DFT results

Cs6OTe2 (P-3m1, No. 164) | DD-RSH-CAM | calculated VBM–CBM gap 3.45 eV